First-principles data

* fluorinated (1̄11)-oriented slab of monoclinic ZrO₂ with 18.0 × 10¹⁴ fluorine atoms per cm², reaction ZrI* + 3 F* → Zr vacancy + ZrF3I(g) at a top Zr atom (originally bonded to 6 F; already out on the surface, 6.4 Å from its lattice site), after surface restructuring, in a cell of 1.33 nm²: RPBE//r²SCAN+rVV10 (remark: not checked against measurements; the surface has many rebuilt forms, and lower ones may exist; the surface is metastable, as it has a lower form) desorption energy of the etch product 0.76 eV